First-principles data

* In3Ga3PSb5 in Pmm2, -3.6% biaxial strain in the (001) plane, other dimensions held: PET-MAD-S 1.6 (machine-learned potential) strain energy 32.35 meV/atom, average in-plane normal stress (+ tensile, − compressive) -6.428 GPa
* KYIn2Cl6 in R3, +1.5% shear strain between [1-100] and [0001]: r2SCAN strain energy 0.148 meV/atom, τ 0.091 GPa
* IrRh5Al8 in No. 10, (001) biaxial strain, ε = -0.75%: PET-OMat-S (machine-learned potential) strain energy 1.244 meV/atom, average in-plane normal stress (+ tensile, − compressive) -1.830 GPa
* MgCuZn2Se4 in No. 121, -2% [100] uniaxial strain: PBEsol strain energy 0.631 meV/atom, σ (uniaxial, tension positive) -0.370 GPa
* EuPd5 in No. 191, (0001) biaxial strain, ε = +0.5%: PET-OMat-S (machine-learned potential) strain energy 0.530 meV/atom, average in-plane normal stress (+ tensile, − compressive) 0.890 GPa
* Ti4PtNiAl6 in Imm2, +0.5% biaxial strain in the (001) plane: EAM (force field) strain energy 0.249 meV/atom, average in-plane normal stress (+ tensile, − compressive) 0.481 GPa
* InGa3N3Sb in No. 8, (001) biaxial strain, ε = -2.4%: AM05 (remark: doubtful) strain energy 5.539 meV/atom
* MgSn5O6 in P4mm, -2% biaxial strain in the (001) plane: r2SCAN+D3(BJ) strain energy 9.187 meV/atom, average in-plane normal stress (+ tensile, − compressive) -4.171 GPa
* Mg2Sc6O in No. 225, -3.6% biaxial (001) strain at constant perpendicular cell length: MACE-MPA-0 (machine-learned potential) strain energy 27.32 meV/atom, average in-plane normal stress (+ tensile, − compressive) -6.153 GPa
* Ag3Al5 in No. 8, (001) biaxial strain, ε = +1%: EAM (force field) strain energy 1.392 meV/atom, average in-plane normal stress (+ tensile, − compressive) 1.277 GPa
* Ti3MnPd4 in P4/mmm, -0.8% biaxial strain in the (001) plane: PET-OMat-S (machine-learned potential) strain energy 0.739 meV/atom, average in-plane normal stress (+ tensile, − compressive) -0.968 GPa
* ordered Zn0.875Hg0.125Se0.875Te0.125 in No. 156, -1% [0001] uniaxial strain: PET-OMat-S (machine-learned potential) strain energy 0.660 meV/atom, σ (uniaxial, tension positive) -0.850 GPa